With r2SCAN meta-GGA, we obtain for the (10-11) facet of hexagonal NiPrSb (P6<sub>3</sub>/mmc) (no spin) a work function φ of 3.3 eV.